Simulation summary

## Sc2GaAlO6 (#146)
GGA-PBE results
remark: doubtful: it includes the strain energy of another functional's geometry
ΔH_mix relative to Ga3AlO6 (R3) and Sc3AlO6 (R3): 10.43 meV/atom